DFT results

Q: What does PBEsol give for TcPd2PtO6 (space group Cmmm)?
A: The lowest q = 0 optical phonon frequency ν_opt (minus sign if imaginary) is 101.7 cm^-1.

Q: What does optB88-vdW give for HgGeSb2 (space group R-3m) (in the InGeSb2 lattice)?
A: The lowest q = 0 optical phonon frequency ν_opt (minus sign if imaginary) is 64.33 cm^-1.

Task: estimate the r2SCAN+D3(BJ) result for AuSeCl (space group P-1).
Answer: lowest q = 0 optical phonon frequency ν_opt (minus sign if imaginary) 49.21 cm^-1

Q: What does PET-OMat-S (machine-learned potential) give for MnFe2Pt3 (space group P2/m) (on the lattice of MnFe2Ni3)?
A: The lowest q = 0 optical phonon frequency ν_opt (minus sign if imaginary) is 105.6 cm^-1.

Task: estimate the PET-MAD-S 1.6 (machine-learned potential) result for Hf2N2S (space group P6_3/mmc).
Answer: lowest q = 0 optical phonon frequency ν_opt (minus sign if imaginary) 42.16 cm^-1, mean phonon thermal conductivity κph at a temperature of 300 K 12.98 W/(m·K), 300 K lattice thermal conductivity (LTC) transverse to the c axis 16.37 W/(m·K), κL,c(300 K) 6.211 W/(m·K) and average lattice thermal conductivity of the isotopically pure crystal at 300 K 13.11 W/(m·K)

Q: What does MACE-MPA-0 (machine-learned potential) give for W3TaHf4Si4 (space group I-42m)?
A: The lowest q = 0 optical phonon frequency ν_opt (minus sign if imaginary) is -57.76 cm^-1.

Q: What does r²SCAN give for MoP (space group Pnma)?
A: The lowest q = 0 optical phonon frequency ν_opt (minus sign if imaginary) is 164.1 cm^-1.

Q: What does MACE-MPA-0 (machine-learned potential) give for InAgZr (space group F-43m)?
A: The lowest q = 0 optical phonon frequency ν_opt (minus sign if imaginary) is 134.8 cm^-1.

Q: What does r²SCAN give for BaK2O2 (space group P-3m1)?
A: The lowest q = 0 optical phonon frequency ν_opt (minus sign if imaginary) is 63.03 cm^-1.

Task: estimate the r²SCAN result for Hf2RhCu3 (space group P4mm).
Answer: lowest q = 0 optical phonon frequency ν_opt (minus sign if imaginary) 75.75 cm^-1

Task: estimate the PBEsol result for NbWGe (space group P-62m).
Answer: lowest q = 0 optical phonon frequency ν_opt (minus sign if imaginary) 92.53 cm^-1, phonon-limited in-plane resistivity ρab at 300 K 108.8 micro-ohm cm, phonon-limited resistivity along the c axis at 300 K 49.95 micro-ohm cm, λe-ph 0.427 and mean free path le of conduction electrons at 300 K 3.777 nm

Task: estimate the r²SCAN result for Al3InSc2N6 (space group P-3m1).
Answer: lowest q = 0 optical phonon frequency ν_opt (minus sign if imaginary) 97.37 cm^-1, mean phonon thermal conductivity κph at a temperature of 300 K 12.66 W/(m·K), 300 K lattice thermal conductivity (LTC) transverse to the c axis 13.60 W/(m·K), κL,c(300 K) 10.79 W/(m·K) and average lattice thermal conductivity of the isotopically pure crystal at 300 K 12.67 W/(m·K)